Simulation summary

At the r2SCAN+rVV10 level, the zirconium tungsten selenide ZrWSe4 (P3) shows an enthalpy of formation of -1.04 eV per atom. According to r2SCAN+rVV10, the tantalum palladium selenide TaPd2Se4 (Pnma) has an average volume per atom of 21.4 A^3/atom. At the r2SCAN level, LaTi4Pd2 intermetallic (P4/nmm) shows an enthalpy of formation of -0.39 eV per atom. According to r2SCAN+U, LiBa4MnW2O12 (P3m1) (remark: the magnetic order is undecided) has a maximum on-site magnetic moment of 4.19 μB, a magnetic polarization J of 0.00 T and an energy of the lowest non-ferromagnetic order relative to the ferromagnetic state of -2 meV per magnetic atom. At the r2SCAN level, the manganese zinc germanide Mn3Zn2Ge5 (Amm2) shows a maximum on-site magnetic moment of 3.86 μB, a magnetic polarization J of 0.00 T, an absolute spin polarisation at the Fermi level of 2 % and an energy of the lowest non-ferromagnetic order relative to the ferromagnetic state of -70 meV per magnetic atom. At the r2SCAN level, ScGe3N5 (P21) shows a net magnetic moment μ of 0.00 μB per atom. According to r2SCAN, the iron aluminum antimonide FeAl2Sb3 (P3m1) has an average volume per atom of 28.9 A^3/atom. According to r2SCAN, TiW4SiB2 (I4/mcm) has an enthalpy of formation of -0.49 eV per atom.